Simulation summary

Q: What does B2GP-PLYP-D3(BJ)//ωB97X-D3(BJ) give for the gas-phase dissociative ionization e⁻ + RuCp(dmpd) → Ru(dmpd) + Cp⁺ + 2 e⁻ (dmpd: 2,4-dimethylpentadienyl) (remark: not checked against measurements)?
A: The reaction threshold energy from thermochemistry at 0 K is 13.92 eV.

Task: estimate the PBE0-D3(BJ)//ωB97X-D3(BJ) result for the Cl-loss channel forming GeCl$_{2}$(NC$_{4}$H$_{8}$)⁻ in DEA to gaseous GeCl$_{3}$(NC$_{4}$H$_{8}$) (ligand: pyrrolidino) (remark: not checked against measurements).
Answer: reaction threshold energy from thermochemistry at 0 K 0.81 eV

Q: What does B2GP-PLYP-D3(BJ)//ωB97X-D3(BJ) give for the gas-phase dissociative ionization e⁻ + Me2SO2 → CH3SO2 + CH3⁺ + 2 e⁻ (parent molecule: dimethyl sulfone) (remark: not checked against measurements)?
A: The reaction threshold energy from thermochemistry at 0 K is 12.68 eV.

Task: estimate the PBE0-D3(BJ)//ωB97X-D3(BJ) result for the gas-phase ion-pair formation e⁻ + Si(NH2)(OMe)3 → Si(NH2)(OMe)2⁺ + OCH3⁻ + e⁻ (remark: not checked against measurements).
Answer: reaction threshold energy from thermochemistry at 0 K 9.50 eV

Q: What does B2GP-PLYP-D3(BJ)//ωB97X-D3(BJ) give for the gas-phase dissociative ionization e⁻ + TiCp(NH2)3 → TiCp(NH2)2⁺ + NH2 + 2 e⁻ (remark: not checked against measurements)?
A: The reaction threshold energy from thermochemistry at 0 K is 9.36 eV.

Q: What does PBE0-D3(BJ)//ωB97X-D3(BJ) give for the gas-phase ion-pair formation e⁻ + RhCp(CO)(PH3) → RhCp(PH3)⁻ + CO⁺ + e⁻ (remark: not checked against measurements)?
A: The reaction threshold energy from thermochemistry at 0 K is 15.59 eV.

Task: estimate the CCSD(T)//ωB97X-D3(BJ) result for the TeCl$_{2}$ + Cl⁻ channel of DEA to gaseous TeCl$_{3}$ (remark: not checked against measurements).
Answer: reaction threshold energy from thermochemistry at 0 K -2.03 eV

Q: What does ωB97M-V//ωB97X-D3(BJ) give for the gas-phase ion-pair formation e⁻ + GeHMeCl → GeMeCl⁺ + H⁻ + e⁻ (remark: not checked against measurements)?
A: The reaction threshold energy from thermochemistry at 0 K is 9.79 eV.